First-principles data

DFT-r2SCAN run on SnPtO4 in Fdd2 finished: CBM effective mass = 0.48 m_e